Computed values

Crystal; Space group; System; Method; Remark; Result
α-Al2O3; R-3c, #167; Ni_Al, q = +1, n_def = 1 × 10²⁰ cm⁻³, no scattering by free carriers; PBEsol (partly with r2SCAN force constants) + T-matrix and Boltzmann transport; "the same calculation in r2SCAN missed its lab check on dopants that give free carriers; the defect's scattering is probably a little low"; "average rate of phonon scattering by defects at 2 THz from bond-stiffness changes alone 0.12 ns⁻¹; average rate of phonon scattering by defects at 3 THz from bond-stiffness changes alone 0.66 ns⁻¹; average rate of phonon scattering by defects at 4 THz from bond-stiffness changes alone 2.1 ns⁻¹; average rate of phonon scattering by defects at 6 THz from bond-stiffness changes alone 14 ns⁻¹; average rate of phonon scattering by defects at 8 THz from bond-stiffness changes alone 34 ns⁻¹; average rate of phonon scattering by defects at 12 THz from bond-stiffness changes alone 65 ns⁻¹"
InAs; -; Al_In, charge state 0, 1×10²⁰ defects per cm³; PBEsol (partly with r2SCAN force constants) + T-matrix and Boltzmann transport; "the same calculation in r2SCAN missed its lab check; the host's gap nearly or wholly closes in this functional"; "average rate of phonon scattering by defects at 0.5 THz from bond-stiffness changes alone 0.013 ns⁻¹; average rate of phonon scattering by defects at 1 THz from bond-stiffness changes alone 0.61 ns⁻¹; average rate of phonon scattering by defects at 1.5 THz from bond-stiffness changes alone 17 ns⁻¹; average rate of phonon scattering by defects at 2 THz from bond-stiffness changes alone 23 ns⁻¹"
rutile SnO2; -; Hf_Sn, charge state 0, 1×10²⁰ defects per cm³; HSE06 (partly with r2SCAN force constants) + T-matrix and Boltzmann transport; the same calculation in r2SCAN missed its lab check; "average rate of phonon scattering by defects at 1.5 THz from bond-stiffness changes alone 0.10 ns⁻¹; average rate of phonon scattering by defects at 2 THz from bond-stiffness changes alone 0.45 ns⁻¹; average rate of phonon scattering by defects at 3 THz from bond-stiffness changes alone 28 ns⁻¹; average rate of phonon scattering by defects at 4 THz from bond-stiffness changes alone 19 ns⁻¹; average rate of phonon scattering by defects at 6 THz from bond-stiffness changes alone 6.9 ns⁻¹; average rate of phonon scattering by defects at 8 THz from bond-stiffness changes alone 17 ns⁻¹"
zinc-blende BP; -; Ge_P, q = -1, n_def = 1 × 10²⁰ cm⁻³, no scattering by free carriers; HSE06 (partly with r2SCAN force constants) + T-matrix and Boltzmann transport; the same calculation in r2SCAN missed its lab check on dopants that give free carriers; "average rate of phonon scattering by defects at 1.5 THz from bond-stiffness changes alone 0.0022 ns⁻¹; average rate of phonon scattering by defects at 2 THz from bond-stiffness changes alone 0.0066 ns⁻¹; average rate of phonon scattering by defects at 3 THz from bond-stiffness changes alone 0.033 ns⁻¹; average rate of phonon scattering by defects at 4 THz from bond-stiffness changes alone 0.12 ns⁻¹; average rate of phonon scattering by defects at 6 THz from bond-stiffness changes alone 1.8 ns⁻¹; average rate of phonon scattering by defects at 8 THz from bond-stiffness changes alone 15 ns⁻¹"
wurtzite InN; P63mc; F on N's site, charge +2, no free-carrier scattering, 1e20 defects/cm³; r2SCAN + T-matrix and Boltzmann transport; "this method missed its lab check on dopants that give free carriers; the defect's scattering is probably a little low"; "average rate of phonon scattering by defects at 0.5 THz from bond-stiffness changes alone 0.015 ns⁻¹; average rate of phonon scattering by defects at 1 THz from bond-stiffness changes alone 0.31 ns⁻¹; average rate of phonon scattering by defects at 1.5 THz from bond-stiffness changes alone 2.5 ns⁻¹; average rate of phonon scattering by defects at 2 THz from bond-stiffness changes alone 23 ns⁻¹; average rate of phonon scattering by defects at 3 THz from bond-stiffness changes alone 56 ns⁻¹; average rate of phonon scattering by defects at 4 THz from bond-stiffness changes alone 43 ns⁻¹"
wurtzite AlN; P63mc; B on N's site, charge +4, B relaxed off the site, like an interstitial beside a vacancy, no free-carrier scattering, 1e20 defects/cm³; r2SCAN + T-matrix and Boltzmann transport; "this method missed its lab check on dopants that give free carriers; the defect's scattering is probably a little low"; "average rate of phonon scattering by defects at 2 THz from bond-stiffness changes alone 1.7 ns⁻¹; average rate of phonon scattering by defects at 3 THz from bond-stiffness changes alone 11 ns⁻¹; average rate of phonon scattering by defects at 4 THz from bond-stiffness changes alone 91 ns⁻¹; average rate of phonon scattering by defects at 6 THz from bond-stiffness changes alone 270 ns⁻¹; average rate of phonon scattering by defects at 8 THz from bond-stiffness changes alone 260 ns⁻¹; average rate of phonon scattering by defects at 12 THz from bond-stiffness changes alone 250 ns⁻¹"
AlAs; -; H_i, q = -1, n_def = 1 × 10²⁰ cm⁻³, no scattering by free carriers; PBEsol (partly with r2SCAN force constants) + T-matrix and Boltzmann transport; "the same calculation in r2SCAN missed its lab check on dopants that give free carriers; the defect's scattering is probably a little low"; "average rate of phonon scattering by defects at 0.5 THz from bond-stiffness changes alone 0.026 ns⁻¹; average rate of phonon scattering by defects at 1 THz from bond-stiffness changes alone 0.60 ns⁻¹; average rate of phonon scattering by defects at 1.5 THz from bond-stiffness changes alone 13 ns⁻¹; average rate of phonon scattering by defects at 2 THz from bond-stiffness changes alone 88 ns⁻¹; average rate of phonon scattering by defects at 3 THz from bond-stiffness changes alone 62 ns⁻¹; average rate of phonon scattering by defects at 4 THz from bond-stiffness changes alone 54 ns⁻¹"
wurtzite GaN; P63mc; Rh on Ga's site, charge +2, no free-carrier scattering, 1e20 defects/cm³; PBEsol (partly with r2SCAN force constants) + T-matrix and Boltzmann transport; "the same calculation in r2SCAN missed its lab check on dopants that give free carriers; the defect's scattering is probably a little low; from a small supercell, whose images affect the defect strongly"; "average rate of phonon scattering by defects at 1 THz from bond-stiffness changes alone 0.023 ns⁻¹; average rate of phonon scattering by defects at 1.5 THz from bond-stiffness changes alone 0.14 ns⁻¹; average rate of phonon scattering by defects at 2 THz from bond-stiffness changes alone 0.52 ns⁻¹; average rate of phonon scattering by defects at 3 THz from bond-stiffness changes alone 5.8 ns⁻¹; average rate of phonon scattering by defects at 4 THz from bond-stiffness changes alone 64 ns⁻¹; average rate of phonon scattering by defects at 6 THz from bond-stiffness changes alone 47 ns⁻¹"
4H-SiC; -; Ge_C, 4H, hexagonal carbon site, neutral charge state, defect density 1e20 cm⁻³; PBEsol (partly with r2SCAN force constants) + T-matrix and Boltzmann transport; the same calculation in r2SCAN missed its lab check; "average rate of phonon scattering by defects at 2 THz from bond-stiffness changes alone 0.098 ns⁻¹; average rate of phonon scattering by defects at 3 THz from bond-stiffness changes alone 0.52 ns⁻¹; average rate of phonon scattering by defects at 4 THz from bond-stiffness changes alone 1.8 ns⁻¹; average rate of phonon scattering by defects at 6 THz from bond-stiffness changes alone 16 ns⁻¹; average rate of phonon scattering by defects at 8 THz from bond-stiffness changes alone 140 ns⁻¹; average rate of phonon scattering by defects at 12 THz from bond-stiffness changes alone 69 ns⁻¹"
BN; F-43m, #216; Ti_B, q = +1, n_def = 1 × 10²⁰ cm⁻³, no scattering by free carriers; PBEsol (partly with r2SCAN force constants) + T-matrix and Boltzmann transport; "the same calculation in r2SCAN missed its lab check on dopants that give free carriers; the defect's scattering is probably a little low; from a small supercell, whose images affect the defect strongly"; "average rate of phonon scattering by defects at 3 THz from bond-stiffness changes alone 0.68 ns⁻¹; average rate of phonon scattering by defects at 4 THz from bond-stiffness changes alone 2.4 ns⁻¹; average rate of phonon scattering by defects at 6 THz from bond-stiffness changes alone 19 ns⁻¹; average rate of phonon scattering by defects at 8 THz from bond-stiffness changes alone 130 ns⁻¹; average rate of phonon scattering by defects at 12 THz from bond-stiffness changes alone 210 ns⁻¹; average rate of phonon scattering by defects at 16 THz from bond-stiffness changes alone 120 ns⁻¹"
diamond (C); -; Ba_C, charge state 0, 1×10²⁰ defects per cm³; HSE06 (partly with r2SCAN force constants) + T-matrix and Boltzmann transport; "the same calculation in r2SCAN missed its lab check; from a small supercell, whose images affect the defect strongly"; "average rate of phonon scattering by defects at 4 THz from bond-stiffness changes alone 0.29 ns⁻¹; average rate of phonon scattering by defects at 6 THz from bond-stiffness changes alone 1.5 ns⁻¹; average rate of phonon scattering by defects at 8 THz from bond-stiffness changes alone 5.3 ns⁻¹; average rate of phonon scattering by defects at 12 THz from bond-stiffness changes alone 45 ns⁻¹; average rate of phonon scattering by defects at 16 THz from bond-stiffness changes alone 230 ns⁻¹; average rate of phonon scattering by defects at 24 THz from bond-stiffness changes alone 160 ns⁻¹"
zinc-blende Ge0.5Si0.5; -; Zn_Si, modeled as ordered, q = -2 defects at 1E20/cm³, no phonon scattering by electrons or holes; r2SCAN + T-matrix and Boltzmann transport; "this method missed its lab check on dopants that give free carriers; the real, disordered material conducts heat much less well"; "average rate of phonon scattering by defects at 0.5 THz from bond-stiffness changes alone 0.0081 ns⁻¹; average rate of phonon scattering by defects at 1 THz from bond-stiffness changes alone 0.13 ns⁻¹; average rate of phonon scattering by defects at 1.5 THz from bond-stiffness changes alone 0.81 ns⁻¹; average rate of phonon scattering by defects at 2 THz from bond-stiffness changes alone 4.3 ns⁻¹; average rate of phonon scattering by defects at 3 THz from bond-stiffness changes alone 74 ns⁻¹; average rate of phonon scattering by defects at 4 THz from bond-stiffness changes alone 41 ns⁻¹"
ZnInGaO4; R3m; Cr on In's site, ordered model, neutral, 3 unpaired electrons, 1e20 defects/cm³; r2SCAN + T-matrix and Boltzmann transport; "this method missed its lab check; leaves out scattering by the defect's spin or reorientation; the real, disordered material conducts heat much less well"; "average rate of phonon scattering by defects at 0.5 THz from bond-stiffness changes alone 0.0020 ns⁻¹; average rate of phonon scattering by defects at 1 THz from bond-stiffness changes alone 0.032 ns⁻¹; average rate of phonon scattering by defects at 1.5 THz from bond-stiffness changes alone 0.17 ns⁻¹; average rate of phonon scattering by defects at 2 THz from bond-stiffness changes alone 0.57 ns⁻¹; average rate of phonon scattering by defects at 3 THz from bond-stiffness changes alone 19 ns⁻¹; average rate of phonon scattering by defects at 4 THz from bond-stiffness changes alone 20 ns⁻¹"
diamond-cubic Ge; Fd-3m; interstitial C, charge +1, 1 unpaired electron, no free-carrier scattering, 1e20 defects/cm³; PBEsol (partly with r2SCAN force constants) + T-matrix and Boltzmann transport; "the same calculation in r2SCAN missed its lab check on dopants that give free carriers; leaves out scattering by the defect's spin or reorientation; rough, as its electronic state depends on the k-points; the host's gap nearly or wholly closes in this functional; the force constants are rough; sensitive to a small gap between the defect's levels"; "average rate of phonon scattering by defects at 0.5 THz from bond-stiffness changes alone 0.17 ns⁻¹; average rate of phonon scattering by defects at 1 THz from bond-stiffness changes alone 4.6 ns⁻¹; average rate of phonon scattering by defects at 1.5 THz from bond-stiffness changes alone 120 ns⁻¹; average rate of phonon scattering by defects at 2 THz from bond-stiffness changes alone 67 ns⁻¹; average rate of phonon scattering by defects at 3 THz from bond-stiffness changes alone 51 ns⁻¹; average rate of phonon scattering by defects at 4 THz from bond-stiffness changes alone 8.3 ns⁻¹"
m-HfO2; -; H_i, q = +1, n_def = 1 × 10²⁰ cm⁻³, no scattering by free carriers; r2SCAN + T-matrix and Boltzmann transport; "this method missed its lab check on dopants that give free carriers; the defect's scattering is probably a little low; the host's anharmonic force constants fit less well than usual"; "average rate of phonon scattering by defects at 1.5 THz from bond-stiffness changes alone 0.41 ns⁻¹; average rate of phonon scattering by defects at 2 THz from bond-stiffness changes alone 1.5 ns⁻¹; average rate of phonon scattering by defects at 3 THz from bond-stiffness changes alone 9.8 ns⁻¹; average rate of phonon scattering by defects at 4 THz from bond-stiffness changes alone 23 ns⁻¹; average rate of phonon scattering by defects at 6 THz from bond-stiffness changes alone 40 ns⁻¹; average rate of phonon scattering by defects at 8 THz from bond-stiffness changes alone 52 ns⁻¹"
ZnO; -; Ga_Zn, q = +1, n_def = 1 × 10²⁰ cm⁻³, no scattering by free carriers; PBEsol (partly with r2SCAN force constants) + T-matrix and Boltzmann transport; "the same calculation in r2SCAN missed its lab check on dopants that give free carriers; the defect's scattering is probably a little low"; "average rate of phonon scattering by defects at 1.5 THz from bond-stiffness changes alone 0.53 ns⁻¹; average rate of phonon scattering by defects at 2 THz from bond-stiffness changes alone 1.6 ns⁻¹; average rate of phonon scattering by defects at 3 THz from bond-stiffness changes alone 12 ns⁻¹; average rate of phonon scattering by defects at 4 THz from bond-stiffness changes alone 18 ns⁻¹"
MgO; -; As_O, q = -1, n_def = 1 × 10²⁰ cm⁻³, no scattering by free carriers; HSE06 (partly with r2SCAN force constants) + T-matrix and Boltzmann transport; "the same calculation in r2SCAN missed its lab check on dopants that give free carriers; the defect's scattering is probably a little low"; "average rate of phonon scattering by defects at 2 THz from bond-stiffness changes alone 0.42 ns⁻¹; average rate of phonon scattering by defects at 3 THz from bond-stiffness changes alone 3.3 ns⁻¹; average rate of phonon scattering by defects at 4 THz from bond-stiffness changes alone 22 ns⁻¹; average rate of phonon scattering by defects at 6 THz from bond-stiffness changes alone 440 ns⁻¹; average rate of phonon scattering by defects at 8 THz from bond-stiffness changes alone 190 ns⁻¹; average rate of phonon scattering by defects at 12 THz from bond-stiffness changes alone 280 ns⁻¹"
zinc-blende InP; F-43m; I on P's site, charge +2, no free-carrier scattering, 1e20 defects/cm³; PBEsol (partly with r2SCAN force constants) + T-matrix and Boltzmann transport; "the same calculation in r2SCAN missed its lab check on dopants that give free carriers; the defect's scattering is probably a little low"; "average rate of phonon scattering by defects at 0.5 THz from bond-stiffness changes alone 0.093 ns⁻¹; average rate of phonon scattering by defects at 1 THz from bond-stiffness changes alone 3.7 ns⁻¹; average rate of phonon scattering by defects at 1.5 THz from bond-stiffness changes alone 64 ns⁻¹; average rate of phonon scattering by defects at 2 THz from bond-stiffness changes alone 59 ns⁻¹; average rate of phonon scattering by defects at 3 THz from bond-stiffness changes alone 45 ns⁻¹"
GaAs; -; Sb_As, charge state 0, 1×10²⁰ defects per cm³; r2SCAN + T-matrix and Boltzmann transport; this method missed its lab check; "average rate of phonon scattering by defects at 0.5 THz from bond-stiffness changes alone 0.0012 ns⁻¹; average rate of phonon scattering by defects at 1 THz from bond-stiffness changes alone 0.026 ns⁻¹; average rate of phonon scattering by defects at 1.5 THz from bond-stiffness changes alone 0.29 ns⁻¹; average rate of phonon scattering by defects at 2 THz from bond-stiffness changes alone 4.1 ns⁻¹; average rate of phonon scattering by defects at 3 THz from bond-stiffness changes alone 6.6 ns⁻¹; average rate of phonon scattering by defects at 4 THz from bond-stiffness changes alone 0.38 ns⁻¹"
zinc-blende AlP; F-43m; F on P's site, neutral, F relaxed off the site, like an interstitial beside a vacancy, 1e20 defects/cm³; HSE06 (partly with r2SCAN force constants) + T-matrix and Boltzmann transport; the same calculation in r2SCAN missed its lab check; "average rate of phonon scattering by defects at 1 THz from bond-stiffness changes alone 0.31 ns⁻¹; average rate of phonon scattering by defects at 1.5 THz from bond-stiffness changes alone 2.1 ns⁻¹; average rate of phonon scattering by defects at 2 THz from bond-stiffness changes alone 13 ns⁻¹; average rate of phonon scattering by defects at 3 THz from bond-stiffness changes alone 150 ns⁻¹; average rate of phonon scattering by defects at 4 THz from bond-stiffness changes alone 98 ns⁻¹; average rate of phonon scattering by defects at 6 THz from bond-stiffness changes alone 120 ns⁻¹"
monoclinic Ga2O3; -; F_O, 1 × 10²⁰ defects per cm³ in charge state +1, on the three-coordinate oxygen site next to two octahedrally coordinated gallium atoms, excluding scattering by free carriers; PBEsol (partly with r2SCAN force constants) + T-matrix and Boltzmann transport; "the same calculation in r2SCAN missed its lab check on dopants that give free carriers; the defect's scattering is probably a little low"; "average rate of phonon scattering by defects at 1.5 THz from bond-stiffness changes alone 0.62 ns⁻¹; average rate of phonon scattering by defects at 2 THz from bond-stiffness changes alone 2.7 ns⁻¹; average rate of phonon scattering by defects at 3 THz from bond-stiffness changes alone 18 ns⁻¹; average rate of phonon scattering by defects at 4 THz from bond-stiffness changes alone 28 ns⁻¹; average rate of phonon scattering by defects at 6 THz from bond-stiffness changes alone 43 ns⁻¹"
Si; -; Fe_i, q = +1, S = 3/2, without phonon–carrier scattering, n_def = 1×10²⁰ cm⁻³; HSE06 (partly with r2SCAN force constants) + T-matrix and Boltzmann transport; "the same calculation in r2SCAN missed its lab check on dopants that give free carriers; leaves out scattering by the defect's spin or reorientation; rough, as its electronic state depends on the k-points"; "average rate of phonon scattering by defects at 1 THz from bond-stiffness changes alone 0.034 ns⁻¹; average rate of phonon scattering by defects at 1.5 THz from bond-stiffness changes alone 0.20 ns⁻¹; average rate of phonon scattering by defects at 2 THz from bond-stiffness changes alone 0.79 ns⁻¹; average rate of phonon scattering by defects at 3 THz from bond-stiffness changes alone 24 ns⁻¹; average rate of phonon scattering by defects at 4 THz from bond-stiffness changes alone 68 ns⁻¹; average rate of phonon scattering by defects at 6 THz from bond-stiffness changes alone 50 ns⁻¹"
bixbyite In2O3; Ia-3; Au on In's site, S6-symmetric In site, charge +2, no free-carrier scattering, 1e20 defects/cm³; r2SCAN + T-matrix and Boltzmann transport; "this method missed its lab check on dopants that give free carriers; the defect's scattering is probably a little low"; "average rate of phonon scattering by defects at 0.5 THz from bond-stiffness changes alone 0.036 ns⁻¹; average rate of phonon scattering by defects at 1 THz from bond-stiffness changes alone 0.48 ns⁻¹; average rate of phonon scattering by defects at 1.5 THz from bond-stiffness changes alone 2.1 ns⁻¹; average rate of phonon scattering by defects at 2 THz from bond-stiffness changes alone 6.1 ns⁻¹; average rate of phonon scattering by defects at 3 THz from bond-stiffness changes alone 28 ns⁻¹; average rate of phonon scattering by defects at 4 THz from bond-stiffness changes alone 50 ns⁻¹"
cubic BAs; -; Sb_B, charge state +1, 1 unpaired electron, free-carrier scattering neglected, defect concentration 1 × 10²⁰ cm⁻³; PBEsol (partly with r2SCAN force constants) + T-matrix and Boltzmann transport; "the same calculation in r2SCAN missed its lab check on dopants that give free carriers; leaves out scattering by the defect's spin or reorientation; from a small supercell, whose images affect the defect strongly"; "average rate of phonon scattering by defects at 1.5 THz from bond-stiffness changes alone 2.9 ns⁻¹; average rate of phonon scattering by defects at 2 THz from bond-stiffness changes alone 34 ns⁻¹; average rate of phonon scattering by defects at 3 THz from bond-stiffness changes alone 54 ns⁻¹; average rate of phonon scattering by defects at 4 THz from bond-stiffness changes alone 69 ns⁻¹; average rate of phonon scattering by defects at 6 THz from bond-stiffness changes alone 57 ns⁻¹; average rate of phonon scattering by defects at 8 THz from bond-stiffness changes alone 45 ns⁻¹"
GaSb; -; C_Sb, q = -1, n_def = 1 × 10²⁰ cm⁻³, no scattering by free carriers; PBEsol (partly with r2SCAN force constants) + T-matrix and Boltzmann transport; "the same calculation in r2SCAN missed its lab check on dopants that give free carriers; the defect's scattering is probably a little low; the host's gap nearly or wholly closes in this functional"; "average rate of phonon scattering by defects at 0.5 THz from bond-stiffness changes alone 0.026 ns⁻¹; average rate of phonon scattering by defects at 1 THz from bond-stiffness changes alone 1.1 ns⁻¹; average rate of phonon scattering by defects at 1.5 THz from bond-stiffness changes alone 32 ns⁻¹; average rate of phonon scattering by defects at 2 THz from bond-stiffness changes alone 87 ns⁻¹; average rate of phonon scattering by defects at 3 THz from bond-stiffness changes alone 7.5 ns⁻¹"